ZrTi₃Mo₆Cr₂ (R3m); r²SCAN; DOS within ~0.4 eV of EF: 0.632 states/eV per atom
CdGeSe₂ (P4/mmm); r²SCAN; softest optical mode frequency at q = 0 (negative if unstable): -123.7 cm⁻¹
CdGaAsSe (R3m); HSE (remark: doubtful: it includes the strain energy of another functional's geometry); heat of formation: -0.57 eV/atom
MgScPt (P2₁/m); r²SCAN; DOS within ~0.4 eV of EF: 0.548 states/eV per atom
ZrCuGe2 (P4/nmm); GGA-PBEsol; mean atomic volume: 16.1 A^3/atom
LaNiPtGa (R3m); SevenNet-0 (machine-learned potential); softest optical mode frequency at q = 0 (negative if unstable): 67.39 cm⁻¹
Hf₂WN₃ (Immm); GGA-PBEsol; DOS within ~0.2 eV of EF: 0.360 states/eV per atom; Voigt–Reuss–Hill shear modulus: 86.07 GPa; Hill Young's modulus EH: 236.3 GPa; Poisson's ratio νH in the Hill approximation: 0.373; speed of sound (longitudinal, polycrystalline): 5.356 km/s; polycrystalline shear wave velocity: 2.412 km/s
HfPdCu (P4/nmm); GGA-PBEsol; B0: 162 GPa
BaS₂O₆ (R3); r²SCAN (remark: doubtful: it includes the strain energy of another functional's geometry); heat of formation: -1.83 eV/atom
D019 Ni₃Sn; PET-OMat-S (machine-learned potential); heat of formation: -0.18 eV/atom; vs observed: formation enthalpy -93.8 kJ/mol (LT, 298 K)
HgSb2Se2Cl2 (C2/m); optB88-vdW; mean atomic volume: 27.3 A^3/atom
Cd2HfSnO6 (R3), +3% biaxial strain in the (0001) plane, other dimensions held; TM; calculated minimum direct band gap: 1.617 eV
CaMgRh₂N₂ (Fmmm); r²SCAN; mean bond length at the Mg site for 4-fold coordination: 2.355 Å
Cr3Ge (Pm-3n), -4.5% biaxial strain in the (111) plane; r²SCAN; a: 4.470 Å; volumetric mass density: 8.542 g/cm3; average nearest-neighbor distance: 2.289 Å; distance from chromium to the closest atom in its first coordination shell: 2.235 Å; distance from Cr to its farthest first-shell neighbor: 2.871 Å; perpendicular strain ε⊥ along the (111) normal: 3.694 %; vs observed: unstrained Cr3Ge (A15, Pm-3n): a = 4.632 Å; unstrained Cr3Ge (cubic, Pm-3n): density 7.68 g/cm³
HfNbMo2C4 (Cmmm); r²SCAN; calculated band gap: 0.00 eV
Rb₂PdF₂Cl₂ (Pmm2); r²SCAN; a: 3.926 Å; b-axis lattice constant: 6.781 Å; c-axis lattice parameter: 6.774 Å; volumetric mass density: 3.556 g/cm3; average nearest-neighbor distance: 2.348 Å